DFT results

At the r²SCAN level, the (10-10) facet of Ca4Pt3Ag (#166) (4.3 Å film) shows an E_vac − EF of 2.8 eV.

According to HSE, the (10-11) facet of Ni2AuIn4 (#166) (3.6 Å film) has an E_vac − EF of 3.9 eV.

According to r²SCAN, the (100) facet of NiAs-type IrSn (10.0 Å film) has an E_vac − EF of 4.7 eV.

According to GGA-PBEsol, the (110) surface of Ni4CuSn (C2/m) (13.0 Å film) has an E_vac − EF of 4.7 eV.

At the r2SCAN+SOC level, the (10-10) facet of Mg3La3Pt2Pd (#189) (13.2 Å film) shows an E_vac − EF of 2.6 eV.

According to LDA, the (110) facet of MgYPd2 (#123) (4.8 Å film) has an E_vac − EF of 3.2 eV.

At the GGA-PBEsol level, the (110) facet of Nb3SiN (#63) (6.3 Å film) shows an E_vac − EF of 3.8 eV.

At the HSE level, the (100) facet of Ba2Cu4Zn5 (#12) (10.2 Å film) shows an E_vac − EF of 2.4 eV.

At the GGA-PBEsol level, the (101) facet of TaPt (#123) (4.6 Å film) shows an E_vac − EF of 4.9 eV.

According to vdW-DF2, P substituting for Se (next to 3 Sn) in a sheet of Sn3TeSe8 (1 in 24) has an E_vac − EF of 6.3 eV.

At the OFR2 level, the (110) facet of Ti2Ni (#63) (8.5 Å film) shows an E_vac − EF of 3.9 eV.

According to HSE, the (010) surface of WAlO4 (P21/c) (6.8 Å film) has an E_vac − EF of 4.6 eV.

According to r²SCAN, the (10-10) surface of Y3Ni2CuAl3 (P-62m) (6.0 Å film) has an E_vac − EF of 2.8 eV.

At the r²SCAN level, the (110) surface of MnFe3PtPd (Pmm2) (6.4 Å film) shows an E_vac − EF of 4.7 eV.

According to r²SCAN, the (11-20) facet of Au2Cu2Sn3Bi (#156) (6.4 Å film) has an E_vac − EF of 4.4 eV.

At the HISS level, the (001) facet of LaZnAl (#62) (11.2 Å film) shows an E_vac − EF of 2.8 eV.

According to HSE, the (110) facet of ScZr4Co5 (#123) (8.9 Å film) (remark: doubtful) has an E_vac − EF of 4.0 eV.

According to r2SCAN+SOC, the (001) surface of Sr4IrPd (C2/c) (12.8 Å film) has an E_vac − EF of 2.5 eV.

At the GGA-PBEsol level, the (001) surface of Fe4PdNi7 (P-1) (18.4 Å film) shows an E_vac − EF of 5.1 eV.

According to HSE, the (110) facet of MgTiAuAg (#216) (4.6 Å film) has an E_vac − EF of 4.1 eV.

At the GAM level, the (100) facet of Ni5In (#65) (7.3 Å film) shows an E_vac − EF of 4.4 eV.

At the HSE level, the (10-10) facet of Sc3PtZn3Si2 (#189) (11.3 Å film) shows an E_vac − EF of 3.3 eV.

According to r2SCAN+rVV10, the (110) surface of Fe3Co2 (P4/mmm) (7.9 Å film) has an E_vac − EF of 5.0 eV.

At the GGA-PBEsol level, the (010) facet of Y3Cu4Zn2 (#12) (8.5 Å film) shows an E_vac − EF of 3.7 eV.